At the LAK on r²SCAN geometries level, an H atom (neighbours Ga at 1.89 Å (which has 5 O), In at 1.94 Å (6 O); nearest O at 2.46 and 2.59 Å) at interstitial H (charge -1; as H on metal; nearest metals Ga at 1.9 Å, In at 1.9 Å, Ga at 3.0 Å, Ga at 3.2 Å and Ga at 3.5 Å) in a-In-Ga-O (cation ratio In:Ga = 1:5) (remark: such values missed their lab check, which had only other elements; a learned potential made the glass; usually not the lowest form at this charge) shows a ²H quadrupolar coupling constant (C_Q) of 0.039 MHz and a η_Q of 0.40.
According to RPBE on rescaled r²SCAN geometries, a freestanding 1.78-nm-thick (001)-oriented thin film of TiSi₂ (No. 63) (10-monolayer film, J ∥ [11̄0], 300 K) (remark: not checked against measurements) has a width-normalized ballistic conductance at ΔE_F = -0.2 eV of 5.80 G₀/nm, a width-normalized ballistic conductance at ΔE_F = -0.1 eV of 4.35 G₀/nm, a width-normalized ballistic conductance at ΔE_F = +0.1 eV of 2.89 G₀/nm and a width-normalized ballistic conductance at ΔE_F = +0.2 eV of 3.82 G₀/nm.
At the RPBE on rescaled r²SCAN geometries level, Arᵢ migration in Ti (No. 194) (remark: not checked against measurements) shows an energy barrier to diffusion parallel to the (001) plane uncorrected for zero-point vibrations of 0.75 eV and a diffusion barrier in the (001) plane with r2SCAN zero-point correction of 0.73 eV.
According to HSE, the point defect Br_O in bixbyite In₂O₃ (μ_tot(q = +2) = 1 μB, μ_tot(q = +1) = 0 μB) (remark: such energies were too low in their lab check) has a vertical luminescence energy for conduction-band electron capture, initial defect charge +2 of 0.95 eV.
According to r²SCAN ΔSCF on r²SCAN+rVV10 geometries, a surface Hf atom (bonded to 6 O, and to Co of the adsorbate; 1.1 Å below the adsorbate-free surface's top heavy atom) beside intact adsorbed CoCp(CO)2 on clean (1̄11)-oriented monoclinic HfO₂ surface (adsorbate coverage of 0.76 per nm²) (remark: its lab check passed, but had no case like this; less sure, as electrons probably drifted into a level that the hole pulls down; less sure for a transition metal in a compound) has a Hf 4f7/2 binding energy shift relative to the substrate peak of 0.00 eV and a final-state component of the Hf 4f7/2 CLS (referenced to the substrate line) of -0.09 eV.
At the DD-PBE0 on HSE06 geometries level, the La_Zr-Nb_Zr associate in monoclinic ZrO₂ (No. 14) (charge -1, spin 1/2, about C1 symmetry, nucleus: La with 7 O at 2.27 to 2.45 Å, part of the defect, 3.37 Å from the atom with the most spin) shows a spin density integrated over the atom's Voronoi cell of 0.001 electrons.
At the LAK on r²SCAN geometries level, an O atom (bonded to 3 In and 1 Ga; 3.17 Å from the defect) at interstitial H (charge +1; as a hydroxyl; nearest metals In at 2.6 Å, Ga at 2.6 Å, In at 2.7 Å, In at 2.8 Å and In at 3.5 Å) in a-In-Ga-O (cation ratio In:Ga = 2:1) (remark: such values missed their lab check; a learned potential made the glass; the sign means little, as η is near 1) shows a ¹⁷O QCC (C_Q) of -2.00 MHz.
According to r²SCAN, an extra Ti atom in amorphous TiB2 (relaxed from the largest voids, mean over sites) (remark: not checked against measurements; a learned potential made the glass; the glass settled further at some sites) has a solution energy relative to bulk Ti of -1.57 eV.
At the HSE06 on r²SCAN geometries level, interstitial Mo in amorphous Sc₂O₃ (electron chemical potential at midgap) (remark: not checked against measurements; a learned potential made the glass) shows a ground-state charge state of 4 e.
According to r²SCAN on a learned potential's geometries, an additional C atom in a-Ti₃₅Si₂₂N₄₃ (averaged over the simulated samples) (remark: a learned potential made the glass; too high, as those sites weren't relaxed in DFT) has a median energy of metastable sites above the most stable site of 2.65 eV.
According to r²SCAN, an O atom (bonded to 3 Ga; 3.24 Å from the defect) at an O vacancy (charge 0; the missing O was bonded to 1 In, 1 Ga and 1 Zn; nearest metals Ga at 1.5 Å, In at 1.6 Å, Zn at 2.2 Å, Ga at 3.3 Å and Ga at 3.6 Å) in amorphous In-Ga-Zn oxide (In:Ga:Zn = 1:4:1) (remark: such values missed their lab check; a learned potential made the glass) has a ¹⁷O QCC (C_Q) of 5.57 MHz and a η_Q of 0.17.
According to PBEsol on HSE06 geometries, the N_O-Ti_Hf associate in HfSiO₄ (No. 141) (charge 0, spin 1/2, about Cs symmetry, nucleus: O with 1 Si at 1.63 Å and 2 Hf at 2.11 to 2.28 Å, 2.86 Å from the atom with the most spin, mean of 2 alike) has a ¹⁷O hyperfine coupling (A_xx + A_yy + A_zz)/3 of -5.24 MHz, an anisotropic ¹⁷O hyperfine coupling constant b (A∥ = a + 2b) of -3.98 MHz and a spin density integrated over the atom's Voronoi cell of 0.024 electrons.
At the HSE06+D3(BJ) level, interstitial O near the interface of amorphous HfO2 on monolayer MoS2 (5.5 Å into the amorphous HfO2 from interface 1, bonded to 1 Hf + 1 O at charge +1, bonded to 3 Hf at charge -2) (remark: one site in one model; includes a wider rearrangement of the stack; the defect moves or rebonds away from this site; its depth differs with its charge; this method missed its lab check) shows a defect effective U parameter centered on charge state 0 of 1.35 eV and a defect effective U parameter centered on charge state -1 of -0.37 eV.
According to r²SCAN+rVV10, the reaction Al-O + HBr → Al-Br + H-O of one molecule with one Al-O bond in amorphous Al2SiO5 (at one 1.75 Å bond picked as typical, with the attacked Al bonded to 4 O, and the leaving O to 3 Al at angles of 93° and 146° to the bond, in the product) (remark: a learned potential made the glass; other bonds change too; the molecule splits at another bond first) has an Al–O distance for the scissile bond (attacked to departing atom) of 2.92 angstrom, a distance of the molecule's bromine atom from the attacked aluminum atom of 2.30 angstrom, a distance between the attacking molecule's bromine and the transferring hydrogen of 3.81 angstrom and a leaving O–transferred H separation of 0.99 angstrom.
According to rev-vdW-DF2, an ordered monolayer of the sulfonic acid C10H5F17O3S (R-SO3H → RSO3* + ½ H2, R = 1H,1H,2H,2H-perfluorodecyl) on bare Ta(110) surface (molecules packed at 3.26 per nm², 1 to a cell) (remark: this kind of calculation missed its lab check; such tilts were far too large) has a chain tilt with respect to the substrate normal of 36 °.
At the r²SCAN level, Zn migration by the vacancy mechanism in OsAl (Pm-3m) (on Os's site, paired with a vacancy of Os) shows a Q_B(Zn, TS) from Bader charge analysis of -0.29 e, a Zn magnetic moment at the saddle point of 0 Bohr magnetons, a relaxation volume ΔV_rel at the transition state of 4.0 Å³, a closest Zn-Al contact in the saddle-point configuration of 2.65 angstrom and a closest Zn-Os contact in the saddle-point configuration of 2.90 angstrom.